Computed values

[DFT-r2SCAN] Au4 Mg1 Si3 Y2 (space group P-4m2, tetragonal): average interband ε₂ between 800 and 2500 nm = 32
[r2SCAN+rVV10] Ag3 S4 Te1 (space group I-42m, tetragonal): average interband ε₂ between 800 and 2500 nm = 4.4
[DFT-r2SCAN] Pd1 Rh1 Se4 Ti1 (space group Cm, monoclinic): average interband ε₂ between 800 and 2500 nm = 27
[DFT-r2SCAN] As1 Cu1 Se1 (space group P-3m1, trigonal): average interband ε₂ between 800 and 2500 nm = 15
[DFT-r2SCAN] Dy12Re5C15 (space group P-62m): average interband ε₂ between 800 and 2500 nm = 13
[DFT-r2SCAN] La3Pt4In4 (space group Immm): average interband ε₂ between 800 and 2500 nm = 38
[DFT-r2SCAN] Mg1 Pd5 Pt2 (space group Pbam, orthorhombic): average interband ε₂ between 800 and 2500 nm = 58
[r2SCAN+rVV10] In3 Te4 Y1 (space group R-3m, rhombohedral): average interband ε₂ between 800 and 2500 nm = 13
[DFT-r2SCAN] Ir1 Ru1 W2 (space group Pmma, orthorhombic): average interband ε₂ between 800 and 2500 nm = 22
[DFT-r2SCAN] B10 Ni1 Y2 (space group Pbam, orthorhombic): average interband ε₂ between 800 and 2500 nm = 19
[DFT-r2SCAN] TiVSnC (space group P-3m1): average interband ε₂ between 800 and 2500 nm = 34
[DFT-r2SCAN] Cu2 Pd2 Ta1 (space group C2/m, monoclinic): average interband ε₂ between 800 and 2500 nm = 26
[r2SCAN+rVV10] Mo1 Se6 Ta2 (space group C2/m, monoclinic): average interband ε₂ between 800 and 2500 nm = 9.0
[DFT-r2SCAN] Ir (space group P63/mmc): average interband ε₂ between 800 and 2500 nm = 58
[r2SCAN+rVV10] Au1 Bi1 Yb1 (space group P63mc, hexagonal): average interband ε₂ between 800 and 2500 nm = 20
[DFT-r2SCAN] Bi2 Cu1 Zr6 (space group P-62m, hexagonal): average interband ε₂ between 800 and 2500 nm = 29